r2SCAN on HSE06 geometries run on 2H-aluminum nitride, complex of a calcium substitutional on aluminum and a germanium substitutional on aluminum (Ca_Al–Ge_Al), charge -1, spin 1/2, about C1 symmetry, nucleus: N with 3 Al at 1.88 to 1.90 Å and 1 Ge at 2.00 Å, 2.0 Å from the atom with the most spin (remark: this charge is never the stable one) finished: e²Qq/h (¹⁴N) = 1.48 MHz, net unpaired spin inside the atomic Voronoi polyhedron = 0.145 electrons
r2SCAN on HSE06 geometries run on wurtzite gallium nitride, complex of an aluminum substitutional on gallium and a cadmium substitutional on gallium (Al_Ga–Cd_Ga), charge 0, spin 1/2, about Cs symmetry, nucleus: N with 3 Ga at 1.94 to 1.95 Å and 1 Cd at 2.26 Å, with the most spin finished: e²Qq/h (¹⁴N) = 2.15 MHz, net unpaired spin inside the atomic Voronoi polyhedron = 0.389 electrons